Computed values

When a (1 1 0)-oriented surface of YMn4Si2 (yttrium manganese silicide) (Cmmm, No. 65) (14.7 Å thick film) is calculated with optB88-vdW (remark: doubtful: it includes the strain energy of another functional's geometry), the surface energy σ is 2.7 J/m2.

When a substitutional Ge impurity at the Al site (3-fold site) in Ga2Al2N3P (R3m, No. 160) (1 of 8 replaced) is calculated with r²SCAN, the N(E) within ~0.4 eV of EF is 0.121 states/eV per atom.